Computed values

[LC-ωPBE-D3(BJ)/SMD//B3LYP-D4 with no outer waters and a literature proton hydration energy] [Cu(C2H4NO2)(H2O)3]⁺ + e⁻ ⇌ [Cu(C2H4NO2)(H2O)] + 2 H2O couple in water, ligand, in any protonation state: acetohydroxamate (remark: the same calculation in ωB97M-V/SMD missed its lab check; the method's mean absolute error on like measurements is 0.44 V): standard half-cell reduction potential versus SHE = 0.22 V
[PBE0-D3(BJ)/SMD//B3LYP-D4 with no outer waters and a literature proton hydration energy] aqueous half-reaction [As(C6H4O2)(OH)4]⁻ + 2 e⁻ ⇌ [AsO2(C6H4O2)]³⁻ + 2 H2O, ligand, in any protonation state: catecholate (remark: the same calculation in ωB97M-V/SMD missed its lab check; the method's mean absolute error on like measurements is 0.38 V): standard half-cell reduction potential versus SHE = -0.93 V